Within DFT-PBE, Cl3I2Na5 [C2/m] is found to have a V/N of 27.8 Å^3/atom.